DFT results

crystal & space group & functional & density [g/cm³] & energy above competing phases [meV/atom] & cohesive energy [eV/atom] \\
\hline
KIO2F2 & P-421m & DFT-r2SCAN & 3.69 & 10 & 3.13 \\